Computed values

compound & case & theory & remark & quadrupole coupling eQVzz/h of ²⁷Al [MHz] & net spin on the atom (in its Voronoi cell) [electrons] \\
\hline
sapphire (alumina) & Ge–Si complex (GeAl–SiAl), charge +1, spin 1/2, about C1 symmetry, nucleus: Al with 6 O at 1.84 to 2.00 Å, 3.43 Å from the atom with the most spin & DD-PBE0 on HSE06 geometries & this charge is never the stable one & -3.47 & 0.003 \\
wurtzite aluminum nitride & Ca–Ga complex (CaAl–GaAl), charge +1, spin 1, about C1 symmetry, nucleus: Al with 4 N at 1.86 to 1.91 Å, 5.27 Å from the atom with the most spin & r2SCAN on HSE06 geometries & - & 5.82 & -0.005 \\